Simulation summary

ωB97M-V//ωB97X-D3(BJ) predicts that gaseous ScCp2H (name: bis(cyclopentadienyl)hydridoscandium) has a Sc 3d share of the extra electron's orbital in the relaxed anion of 62 %, a C 2p share of the extra electron's orbital in the relaxed anion of 12 %, a Sc 4s share of the extra electron's orbital in the relaxed anion of 12 %, a share of the extra electron's orbital in the relaxed anion that lies outside the free atoms' occupied shells of 13 % and a root-mean-square radius of the extra electron's orbital in the relaxed anion of 1.8 Å.